Calculated properties

rVV10 gives a 2D sheet of As2 Ca1 Ge2 (R3̄m) (layer count 2) an electron affinity of 3.92 eV.

PBEsol predicts that ordered Mg₀.₅Zn₀.₅Te(010) (Pna2₁) (8.9 Å slab) has an electron affinity of 3.24 eV.

HISS gives Pb2 S1 Sn1 Te2(112̄0) (P3m1) (8.8 Å slab) an electron affinity of 3.48 eV.

HSE06 gives orthorhombic-II hafnium oxide(010) (4.9 Å slab) an electron affinity of 2.33 eV. In the lab, HfO2 (phase not stated) shows an electron affinity of 2.5 eV.

HSE06 gives Ag1 In1 Te3 Zn1(010) (Cm) (6.7 Å slab) an electron affinity of 3.84 eV.

HSE06 predicts that the (110) surface of Cd2SPo (I-42d) (4.4 Å film) has an electron affinity of 3.30 eV.

r²SCAN predicts that Au1 Ba1 S3 Sc1(110) (Cmcm) (3.8 Å slab) has an electron affinity of 3.24 eV.

r²SCAN predicts that Ag1 Br1 H3 N1(010) (P2₁/m) (5.9 Å slab) has an electron affinity of 2.36 eV.

PBEsol gives a (010) slab of strontium metasilicate (SrSiO₃) (Pna2₁) (22.5 Å slab) an electron affinity of 1.56 eV.

HSE06 gives the (100) surface of KAgInCl6 (C2) (13.8 Å film) an electron affinity of 6.75 eV.

r²SCAN gives the (100) surface of Ag2B2SSe3 (C2) (13.5 Å film) an electron affinity of 3.86 eV.

r²SCAN gives the (010) surface of Cu2CdGeSeTe3 (Cm) (8.5 Å film) an electron affinity of 4.16 eV.

PBEsol gives Cu2 Mg1 Se3 Si1 Te1(010) (Cm) (16.3 Å slab) an electron affinity of 4.12 eV.

PBEsol predicts that the (10-10) surface of NaClF2 (R-3m) (8.6 Å film) has an electron affinity of 4.91 eV.

r²SCAN gives As substituting for Se in a sheet of ordered GaTe₀.₂₅Se₀.₂₅S₀.₅ (sublattice concentration 1/4) (remark: doubtful) an electron affinity of 5.20 eV.

r²SCAN+D3(BJ) predicts that a 2D sheet of Ge1 Te4 Ti1 (Cmc2₁) (layer count 2) has an electron affinity of 4.17 eV.

HSE06 gives ordered Mg₀.₅Cd₀.₅S₀.₅Se₀.₅(010) (Cm) (10.4 Å slab) an electron affinity of 3.54 eV.

r²SCAN gives the (101) surface of K3OBr (P4/mbm) (10.6 Å film) an electron affinity of 0.74 eV.

SCAN+rVV10 predicts that a (112̄0)-oriented film of K1 P1 Zn1 (~10 Å thick, indexed on the ordered crystal's axes) has an electron affinity of 2.45 eV.

r²SCAN gives Ag1 In1 S3 Ti1(010) (Cmcm) (22.7 Å slab) an electron affinity of 4.37 eV.

rev-vdW-DF2 gives ordered In₀.₇₅Ga₀.₂₅As(112̄0) (P3m1) (4.2 Å slab) an electron affinity of 3.74 eV.

PBEsol gives the (010) surface of Rb2AgCl7 (C2/m) (6.9 Å film) an electron affinity of 5.94 eV.

BEEF-vdW predicts that the (11-20) surface of K2AgAuTe2 (P-6m2) (9.4 Å film) has an electron affinity of 3.10 eV.

HLE16 predicts that ordered SnS₀.₂Se₀.₈(110) (C2/m) (7.9 Å slab) has an electron affinity of 4.29 eV.